Simulation summary

Formula  Case  Method  Remark  s-like net spin within the atom's PAW radius [electrons]  l = 1 projected spin population in the atom's PAW augmentation sphere [electrons]  n_d↑ − n_d↓ in the atom's PAW sphere [electrons]
amorphous InGaZnO4 of low density (5.24 g/cm³)  Ga atom (neighbours O at 1.81, 1.83, 1.85 and 1.88 Å; nearest metal Ga at 3.15 Å; 4.76 Å from the defect) at an O vacancy holding one H (charge 0; as H on metal; the missing O was bonded to 2 Ga and 1 Zn; nearest metals Zn at 1.6 Å, Ga at 1.9 Å, Ga at 2.7 Å, Zn at 2.8 Å and Zn at 3.6 Å)  r²SCAN  a learned potential made the glass; this form is never the stable one in HSE06  0.003  0.003  0.002